Computed values

[PBEsol] trigonal ZrSi3Ge4 (P3m1): volume per atom = 23 Å³ per atom
[HSEsol] Pb5SSe2Te2 (Imm2): calculated bandgap energy = 0.6 eV
[PBE] cubic ordered BaHf0.5Zr0.5O3 (Fm-3m), under uniaxial strain of +3% in the [110] direction, other dimensions fixed: avg. NN distance rNN = 2.290 angstrom, distance from hafnium to the closest atom in its first coordination shell = 2.100 angstrom, largest Hf–ligand distance in the first coordination shell = 2.130 angstrom
[AM05] hexagonal GaAlBaO3H2 (P-62c): hole effective mass (harmonic mean over directions) = 1.141 m₀
[PET-OMat-S+D3(BJ) (machine-learned potential)] orthorhombic ordered WSe1.5Te0.5 (Imm2): heat of formation = -0.4 eV/atom
[rSCAN] bcc elemental antimony: DOS near EF (about ±0.2 eV) = 0.595 states/eV per atom, average vF = 14.85 10⁵ m/s, relative energy vs. the R-3m polymorph = 360.5 meV/atom
[r2SCAN] BaCdAsF (P4/nmm), +3% uniaxial strain along [001]: volume per atom = 24 Å³ per atom
[LDA] InGaSe2 (P63mc): calculated minimum vertical band gap = 0.193 eV
[r2SCAN] trigonal MoW2HfN4 (P-3m1), biaxial ε∥ = -1.5%, (10-10) plane: volume per atom = 10 Å³ per atom
[PBEsol] rhombohedral Al3YN4 (R-3m) (remark: doubtful: it includes the strain energy of another functional's geometry): heat of formation = -1.5 eV/atom
[MACE-MPA-0 (machine-learned potential)] HgBa2CuO4 (P4/mmm), +1.5% biaxial strain in the (001) plane: E_strained − E_unstrained = 3.762 meV/atom, mean in-plane normal stress in the tension-positive convention = 2.061 GPa
[PET-OMAD-S (machine-learned potential)] SiGeC14 (Imm2), +1.5% biaxial strain in the (001) plane: volume per atom = 7 Å³ per atom
[PBE] hexagonal CuFeNdSi3 (P-6m2), keeping the NdFeAuSi3 lattice (remark: doubtful: the average over energy may be far from the value at the Fermi level itself, and can even change the other way): DOS near EF (about ±0.2 eV) = 1.333 states/eV per atom
[Stillinger-Weber (force field)] trigonal ordered Cd0.5Hg0.5Te (P3m1) (remark: without LO-TO splitting): top zone-centre optical mode = 198 cm⁻¹
[PBE] hexagonal Sn2Ag (P6/mmm), keeping the AgBi2 lattice: avg. NN distance rNN = 3.214 angstrom, Sn-site bond length averaged over the 11 nearest neighbours = 3.420 angstrom
[PBE] tetragonal Sn2Ni9Sb (I4/mmm), uniaxial strain ε = +1.5% along [100]: E_strained − E_unstrained = 1.120 meV/atom, uniaxial stress (tension positive) = 1.753 GPa
[PBE] hexagonal LiNa5Se3 (P-62m), external pressure of 2 GPa: calculated minimum vertical band gap = 0.987 eV
[HSE06] orthorhombic ordered Sc0.75Al0.25N (Cmmm), under uniaxial strain of +2% in the [001] direction, other dimensions fixed: calculated minimum vertical band gap = 1.231 eV
[SCAN] cubic TiCo (Pm-3m) (remark: not the ground state; doubtful): net spin moment = 0.4 μB per atom
[PBEsol] Sr2ZrSnO6 (I4/m): lowest optical phonon frequency at Γ (imaginary shown as negative) = -79.59 cm⁻¹, ⟨ε∞⟩ = 4.367, zero-frequency electronic refractive index (directional average) = 2.090, birefringence Δn (ne − no) = 0.033
[GFN1-xTB (tight binding)] trigonal CSi2 (P-3m1) (remark: doubtful: it relaxed to a cell whose proportions differ from the given one's by over 8%): DOS near EF (about ±0.2 eV) = 0.162 states/eV per atom
[PBE] monoclinic HfCoNa2O4 (C2/m): Hf-site bond length averaged over the 6 nearest neighbours = 2.107 angstrom
[PBE] orthorhombic CdAg2 (Immm), +2.4% biaxial (001) strain at constant perpendicular cell length: avg. NN distance rNN = 2.979 angstrom, distance from cadmium to the closest atom in its first coordination shell = 2.979 angstrom, largest Cd–ligand distance in the first coordination shell = 3.121 angstrom
[r2SCAN] cubic FeHfSr2O6 (Fm-3m), biaxial ε∥ = -1.6%, (001) plane (remark: doubtful): DOS near EF (about ±0.2 eV) = 0.322 states/eV per atom, DOS spin polarization near EF = -100 %, E_strained − E_unstrained = 5.370 meV/atom
[rSCAN] hexagonal CaLiP (P-62m), +2% biaxial (0001) strain at constant perpendicular cell length: electron band mass = 0.39 m₀
[PBE] monoclinic CoRuSi2 (P2_1): net spin moment = 0.2 μB per atom
[PET-OMAD-S (machine-learned potential)] rock-salt caesium chloride (Fm-3m): heat of formation = -2.0 eV/atom [measured: CsCl (sII): formation enthalpy = -433 kJ/mol, or -2.244 eV/atom (298.15 K)]
[r2SCAN] KFeF4 (Cmcm): net spin moment = 0.0 μB per atom
[PBE+D3(BJ)] hexagonal WPCl (P-6m2): a-axis length = 3.012 angstrom, unit-cell parameter c = 12.93 angstrom, ρ_calc = 8.183 g/cm³, avg. NN distance rNN = 2.503 angstrom
[revTPSS] orthorhombic Sn4Ge3C3 (Imm2): calculated bandgap energy = 0.0 eV
[HSE06@PBE] tetragonal YGaN2 (P-4m2): calculated bandgap energy = 1.5 eV
[PBE+D3(BJ)] trigonal ordered VS0.5Se1.5 (P3m1), keeping the Mo2SSe3 lattice: net spin moment = 0.3 μB per atom